We ran hybrid DFT (HSE06) on tetragonal Ta2ScKO7 in I-4m2 and found that its calculated band gap is 3.7 eV.
When tetragonal InPd2Hf2 in P42/mnm (spin polarisation off) is calculated with DFT (r2SCAN), the calculated band gap is 0.0 eV.
When orthorhombic LaSrNI2 in Ima2 is calculated with hybrid DFT (HSE06), the calculated band gap is 3.0 eV.
We ran r²SCAN0 on elpasolite ScNaK2F6 in Fm-3m and found that its calculated band gap is 10.6 eV.
We ran DFT (PBE) on Na2Ca3Bi3 in P63/mcm and found that its calculated band gap is 0.0 eV.
When monoclinic TaHf2LuO8 in P2 is calculated with GW (G0W0@r²SCAN), the calculated band gap is 6.1 eV.
When monoclinic Tl3K2I5 in C2/m is calculated with hybrid DFT (HSE06), the calculated band gap is 3.3 eV.
When monoclinic Rh3Sb4 in C2/m is calculated with DFT (PBE), the calculated band gap is 0.0 eV.